At the r²SCAN level, trigonal Si3C2Sn (space group P3m1, #156) (under biaxial strain of +0.75% in the (0001) plane) shows an electronic DOS in a window of about ±0.4 eV centered on the Fermi energy of 0.100 states/eV per atom, an elastic strain energy of 1.602 meV atom⁻¹ and a half-trace of the in-plane stress tensor (compression negative) of 2.157 GPa.